bare Ru(10-10) surface, MoCl5 adsorbed on a full inhibitor layer of (dimethylamino)trimethylsilane (bound by SiMe3(NMe2) → SiC5H14N* + ½ H2; 2.2 per nm²), less one molecule per cell,, 0.92 nm² supercell by transition-state theory on rev-vdW-DF2//r2SCAN+rVV10 (remark: not checked against measurements; its electronic state is in doubt; r2SCAN+rVV10's magnetism here may be an artefact; the inhibitors move aside, over an unknown barrier; with estimated vibrations) => Arrhenius activation energy E_a,des for desorption of the intact molecule, T = 400 °C 5.92 eV, 250 °C rate constant for desorption as the intact molecule, as log10(k/s⁻¹) -37.9, 400 °C rate constant for desorption as the intact molecule, as log10(k/s⁻¹) -25.2, 550 °C rate constant for desorption as the intact molecule, as log10(k/s⁻¹) -17.2
amorphous HfO2 surface with an OH density of 6.7 nm⁻², H2O adsorbed on a full inhibitor layer of 1-hexyne (bound by BuCCH + OH* → C6H9* + H2O; 5.0 per nm²), 1.19 nm² supercell by transition-state theory on rev-vdW-DF2//r2SCAN+rVV10 (remark: r2SCAN+rVV10 missed its lab check on layers' densities and losses; one patch of a glass that a learned potential made; the reference surface relaxed to a lower form) => Arrhenius activation energy E_a,des for desorption of the intact molecule, T = 250 °C 0.71 eV, 150 °C rate constant for desorption as the intact molecule, as log10(k/s⁻¹) 8.2, 250 °C rate constant for desorption as the intact molecule, as log10(k/s⁻¹) 9.8, 350 °C rate constant for desorption as the intact molecule, as log10(k/s⁻¹) 10.9, 450 °C rate constant for desorption as the intact molecule, as log10(k/s⁻¹) 11.7
bare W(110) surface, HfCl4 adsorbed on a full inhibitor layer of (dimethylamino)dimethyl(3,3,3-trifluoropropyl)silane (bound by SiMe2(C2H4CF3)(NMe2) → SiC6H13NF3* + CH3*; 1.3 per nm²), less one molecule per cell,, 1.48 nm² supercell by transition-state theory on rev-vdW-DF2//r2SCAN+rVV10 (remark: not checked against measurements; with estimated vibrations) => Arrhenius activation energy E_a,des for desorption of the intact molecule, T = 250 °C 2.52 eV, 150 °C rate constant for desorption as the intact molecule, as log10(k/s⁻¹) -11.7, 250 °C rate constant for desorption as the intact molecule, as log10(k/s⁻¹) -6.0, 350 °C rate constant for desorption as the intact molecule, as log10(k/s⁻¹) -2.1
amorphous SiO2 with 4.1 OH/nm² after O-H* + Ru(cymene)(chd) → O-Ru(cymene)(chd·H)*, H2 adsorbed, 1.45 nm² supercell by transition-state theory on HSE06-D3(BJ)//r2SCAN+rVV10 (remark: not checked against measurements; one patch of a glass that a learned potential made; the precursor's own reaction is doubtful; the slab has a lower form) => Arrhenius activation energy E_a,des for desorption of the intact molecule, T = 250 °C 0.06 eV, 150 °C rate constant for desorption as the intact molecule, as log10(k/s⁻¹) 11.3, 250 °C rate constant for desorption as the intact molecule, as log10(k/s⁻¹) 11.4, 350 °C rate constant for desorption as the intact molecule, as log10(k/s⁻¹) 11.5, 450 °C rate constant for desorption as the intact molecule, as log10(k/s⁻¹) 11.6
bare Cu(111) surface, tricarbonyl(trimethylenemethane)ruthenium adsorbed on a full inhibitor layer of 1-hexene (bound by BuCHCH2 → C6H11* + ½ H2; 2.7 per nm²), less one molecule per cell,, 1.48 nm² supercell by transition-state theory on r2SCAN+rVV10 (remark: not checked against measurements; the inhibitors move aside, over an unknown barrier; with estimated vibrations) => Arrhenius activation energy E_a,des for desorption of the intact molecule, T = 250 °C 1.08 eV, log10 of the desorption prefactor of the molecularly adsorbed species in s⁻¹ at 250 °C 18.1, 150 °C rate constant for desorption as the intact molecule, as log10(k/s⁻¹) 5.2, 250 °C rate constant for desorption as the intact molecule, as log10(k/s⁻¹) 7.7, 350 °C rate constant for desorption as the intact molecule, as log10(k/s⁻¹) 9.3
bare (100) face of TiN, RuO4 adsorbed on a full inhibitor layer of octylphosphonic acid (bound by OctPO3H2 → PC8H18O3* + ½ H2; 5.0 per nm²), 1.78 nm² supercell by transition-state theory on rev-vdW-DF2//r2SCAN+rVV10 (remark: not checked against measurements; its electronic state is in doubt; with estimated vibrations) => Arrhenius activation energy E_a,des for desorption of the intact molecule, T = 250 °C 3.80 eV, 150 °C rate constant for desorption as the intact molecule, as log10(k/s⁻¹) -27.5, 250 °C rate constant for desorption as the intact molecule, as log10(k/s⁻¹) -18.8, 350 °C rate constant for desorption as the intact molecule, as log10(k/s⁻¹) -12.9
bare Mo(110) surface, MoF6 adsorbed on a full inhibitor layer of bis(dimethylamino)dimethylsilane (bound by SiMe2(NMe2)2 → SiC6H17N2* + ½ H2; 2.0 per nm²), 1.54 nm² supercell by transition-state theory on rev-vdW-DF2//r2SCAN+rVV10 (remark: not checked against measurements; the adsorbed precursor is ionized, so this holds only at about one per cell; with estimated vibrations) => Arrhenius activation energy E_a,des for desorption of the intact molecule, T = 400 °C 2.03 eV, 250 °C rate constant for desorption as the intact molecule, as log10(k/s⁻¹) -4.3, 400 °C rate constant for desorption as the intact molecule, as log10(k/s⁻¹) 0.1, 550 °C rate constant for desorption as the intact molecule, as log10(k/s⁻¹) 2.9
bare W-terminated (0001) WC, tetrakis(dimethylamido)hafnium adsorbed on a full inhibitor layer of aniline (bound by aniline → C6H6N* + ½ H2; 3.4 per nm²), 0.88 nm² supercell by transition-state theory on r2SCAN+rVV10 (remark: not checked against measurements; crowded by its periodic images; the layer has a lower form; with estimated vibrations) => Arrhenius activation energy E_a,des for desorption of the intact molecule, T = 250 °C 0.92 eV, log10 of the desorption prefactor of the molecularly adsorbed species in s⁻¹ at 250 °C 19.1, 150 °C rate constant for desorption as the intact molecule, as log10(k/s⁻¹) 8.1, 250 °C rate constant for desorption as the intact molecule, as log10(k/s⁻¹) 10.3, 350 °C rate constant for desorption as the intact molecule, as log10(k/s⁻¹) 11.7
amorphous Si3N4, surface groups: 4.3 NH2/nm² + 4.3 NH/nm², HfCl4 adsorbed on a full inhibitor layer of phenol (bound by phenol → C6H5O* + H*; 1.7 per nm²), 1.16 nm² supercell by transition-state theory on optB88-vdW//r2SCAN+rVV10 (remark: not checked against measurements; one patch of a glass that a learned potential made; the slab has a lower form; with estimated vibrations) => Arrhenius activation energy E_a,des for desorption of the intact molecule, T = 250 °C 1.95 eV, 150 °C rate constant for desorption as the intact molecule, as log10(k/s⁻¹) -4.5, 250 °C rate constant for desorption as the intact molecule, as log10(k/s⁻¹) 0.0, 350 °C rate constant for desorption as the intact molecule, as log10(k/s⁻¹) 3.0